DFT results

Compound & Space group & Functional & Net magnetic moment [μB per atom] \\
\hline
Mn3NiO7Si & P6_3 & DFT (r2SCAN) & 1.25 \\
F3HgNi & Pm-3m & DFT (PBEsol) & 0.41 \\